DFT results

Calculations on a neutral N vacancy in Ti$_{4}$InBiN$_{2}$ (P-6m2) (32-atom host supercell, chemical potentials taken from the elemental phases) with PET-OMAD-S (machine-learned potential) yield a defect formation enthalpy ΔH$_{f}$ of 4.53 eV.
Calculations on a neutral Al-on-La antisite in LaY2AlC (P4/mmm) (40-atom cell, from the pure elements) with PET-OMat-S (machine-learned potential) yield a defect formation enthalpy ΔH$_{f}$ of 0.90 eV.
With PET-OMat-S (machine-learned potential), we obtain for a neutral Sb vacancy (site 1 of 6) in InGaSb$_{2}$ (Pm) (24-atom host supercell, chemical potentials taken from the elemental phases) a defect formation enthalpy ΔH$_{f}$ of 2.12 eV.
Calculations on a neutral Sb vacancy (site 8 of 8) in In$_{5}$Al$_{3}$Sb$_{8}$ (Pm) (32-atom host supercell, chemical potentials taken from the elemental phases) with MS-PBEl (remark: doubtful: it includes the strain energy of another functional's geometry) yield a defect formation enthalpy ΔH$_{f}$ of 2.25 eV.
With HSE06, we obtain for a neutral Ba vacancy (site 1 of 3) in Ba3Ca (C2/m) (32-atom cell, Ba-rich) (remark: doubtful: it includes the strain energy of another functional's geometry) a defect formation enthalpy ΔH$_{f}$ of 0.69 eV.
With PBEsol, we obtain for neutral antisite Sn on the Se sublattice in a sheet of InSnSe$_{3}$ (30-atom host supercell, chemical potentials taken from the elemental phases) a defect formation enthalpy ΔH$_{f}$ of 0.57 eV.
Calculations on a neutral Ga vacancy (site 1 of 3) in ZrCu$_{6}$Ga$_{6}$ (C2/m) (26-atom host supercell, chemical potentials taken from the elemental phases) with LDA (remark: doubtful: it includes the strain energy of another functional's geometry) yield a defect formation enthalpy ΔH$_{f}$ of 2.04 eV.
Calculations on a neutral P vacancy (next to 1 Al and 3 Ga) in Ga$_{5}$Al$_{3}$N$_{4}$P$_{4}$ (R3m) (48-atom host supercell, chemical potentials taken from the elemental phases) with LDA (remark: doubtful: it includes the strain energy of another functional's geometry) yield a defect formation enthalpy ΔH$_{f}$ of 1.85 eV.
Calculations on a neutral Cu vacancy (site 1 of 2) in NiCu$_{2}$Al (I-4m2) (32-atom host supercell, chemical potentials taken from the elemental phases) with rVV10 (remark: doubtful: it includes the strain energy of another functional's geometry) yield a defect formation enthalpy ΔH$_{f}$ of 0.80 eV.
Calculations on a neutral N interstitial defect in YNi$_{4}$Zn$_{8}$ (C2/m) (26-atom host supercell, chemical potentials taken from the elemental phases) with HSE06 (remark: doubtful: it includes the strain energy of another functional's geometry) yield a defect formation enthalpy ΔH$_{f}$ of 0.45 eV.
Calculations on neutral antisite Ta on the Hf sublattice in HfTaVC$_{2}$ (R3m) (35-atom host supercell, chemical potentials taken from the elemental phases) with r2SCAN yield a defect formation enthalpy ΔH$_{f}$ of -0.08 eV.
Calculations on a neutral O interstitial defect in La$_{2}$YRh$_{4}$Sb$_{3}$ (P-4m2) (30-atom host supercell, chemical potentials taken from the elemental phases) with PBEsol yield a defect formation enthalpy ΔH$_{f}$ of -3.79 eV.
Calculations on a neutral H interstitial defect in VRuCoSi$_{3}$ (R3m) (24-atom host supercell, chemical potentials taken from the elemental phases) with OFR2 (remark: doubtful: it includes the strain energy of another functional's geometry) yield a defect formation enthalpy ΔH$_{f}$ of 0.29 eV.
With HSE06, we obtain for a neutral Cu vacancy (6-fold site) in Cu$_{7}$BiO$_{12}$ (Im-3) (40-atom host supercell, chemical potentials taken from the elemental phases) (remark: doubtful: it includes the strain energy of another functional's geometry) a defect formation enthalpy ΔH$_{f}$ of 2.73 eV.
With MS0, we obtain for neutral antisite Pd on the Al sublattice (13-fold site) in Pd$_{5}$Al$_{6}$ (C2/m) (33-site supercell, μ_Al at the Al-rich limit) (remark: doubtful: it includes the strain energy of another functional's geometry) a defect formation enthalpy ΔH$_{f}$ of 2.88 eV.
With r2SCAN+rVV10, we obtain for a neutral Cu vacancy in Cu$_{2}$Cr$_{3}$SbSe$_{8}$ (R-3m) (28-atom host supercell, chemical potentials taken from the elemental phases) (remark: doubtful: it includes the strain energy of another functional's geometry) a defect formation enthalpy ΔH$_{f}$ of 0.85 eV.
Calculations on neutral interstitial lithium (Li_{i}) in CaN2Sn (R-3m) (supercell size: 28 atoms, reference: pure elements) with PBEsol yield a defect formation enthalpy ΔH$_{f}$ of 3.13 eV.
Calculations on neutral antisite Mg on the Zr sublattice in MgZrRhIn (F-43m) (32-atom host supercell, chemical potentials taken from the elemental phases) with AM05 (remark: doubtful: it includes the strain energy of another functional's geometry) yield a defect formation enthalpy ΔH$_{f}$ of 1.49 eV.
With PBEsol, we obtain for neutral antisite Se on the Ga sublattice in YGaSe$_{2}$ (R-3m) (28-atom host supercell, chemical potentials taken from the elemental phases) a defect formation enthalpy ΔH$_{f}$ of 2.66 eV.
Calculations on a neutral Rh vacancy (next to 10 Pt and 2 Rh) in Rh$_{3}$Pt$_{5}$ (I4/mmm) (32-site supercell, μ_Rh at the Rh-rich limit) with PBEsol yield a defect formation enthalpy ΔH$_{f}$ of 1.07 eV.
With PET-MAD-S 1.6 (machine-learned potential), we obtain for a neutral Y interstitial in Y2Zn4GaAl3 (P-4m2) (30-atom cell, from the pure elements) a defect formation enthalpy ΔH$_{f}$ of 3.49 eV.
With r2SCAN, we obtain for a neutral Ca vacancy in CaY$_{6}$Se$_{8}$ (Fm-3m) (60-atom host supercell, chemical potentials taken from the elemental phases) (remark: doubtful) a defect formation enthalpy ΔH$_{f}$ of 2.05 eV.
With LDA, we obtain for a neutral Ga vacancy in Y2ScGa2 (P4/mbm) (30-atom cell, from the pure elements) (remark: doubtful: it includes the strain energy of another functional's geometry) a defect formation enthalpy ΔH$_{f}$ of 2.30 eV.
With r2SCAN, we obtain for neutral antisite Y on the Au sublattice (site 2 of 3) in Y$_{4}$Au$_{3}$Zn (Pmm2) (32-atom host supercell, chemical potentials taken from the elemental phases) a defect formation enthalpy ΔH$_{f}$ of 3.14 eV.
Calculations on a neutral F interstitial defect in In$_{3}$AlAs$_{2}$Sb$_{2}$ (Amm2) (32-atom host supercell, chemical potentials taken from the elemental phases) with r2SCAN yield a defect formation enthalpy ΔH$_{f}$ of -3.31 eV.
With PBEsol, we obtain for a neutral Ga vacancy (site 2 of 5) in InGa5PAs5 (Pm) (24-atom cell, from the pure elements) (remark: doubtful) a defect formation enthalpy ΔH$_{f}$ of 3.09 eV.
Calculations on a neutral W vacancy (next to 8 Ta) in Ta4W3 (I4/mmm) (35-atom cell, W-rich) with r2SCAN yield a defect formation enthalpy ΔH$_{f}$ of 2.95 eV.
Calculations on neutral antisite Cu on the Lu sublattice in LuCuO$_{2}$ (P6$_{3}$/mmc) (32-atom host supercell, chemical potentials taken from the elemental phases) with PET-OMat-S (machine-learned potential) yield a defect formation enthalpy ΔH$_{f}$ of 8.61 eV.
With MACE-MPA-0 (machine-learned potential), we obtain for a neutral Li interstitial in NaAcTe2 (R-3m) (28-atom cell, from the pure elements) a defect formation enthalpy ΔH$_{f}$ of -0.30 eV.
With PET-OMat-S (machine-learned potential), we obtain for a neutral gold vacancy (VAu) in AuN2Ti3 (P63/mmc) (supercell size: 48 atoms, reference: pure elements) a defect formation enthalpy ΔH$_{f}$ of 1.76 eV.
Calculations on a neutral Pt vacancy in Ta$_{2}$PtAl$_{3}$ (R-3m) (24-atom host supercell, chemical potentials taken from the elemental phases) with rev-vdW-DF2 (remark: doubtful: it includes the strain energy of another functional's geometry) yield a defect formation enthalpy ΔH$_{f}$ of 2.93 eV.
With PBEsol, we obtain for a neutral B interstitial defect in Au$_{2}$Ag (I4/mmm) (27-site supercell, μ_Ag at the Ag-rich limit) (remark: doubtful) a defect formation enthalpy ΔH$_{f}$ of 1.78 eV.